Calculated properties

compound  symmetry  case  method  remark  substitution energy [eV]
Cr2Se3  #163  cobalt atom occupying a chromium lattice site (site 2 of 3), site fraction 1/16  r2SCAN  -  1.63
Au4In3Sn3  P3m1  Cu substituting for Au (site 1 of 4), 1 in 12  optB88-vdW  doubtful: it includes the strain energy of another functional's geometry  0.57